LiAg (space group R-3m) by PBE+D3(BJ) (remark: doubtful: it includes the strain energy of another functional's geometry) → formation energy -0.16 eV per atom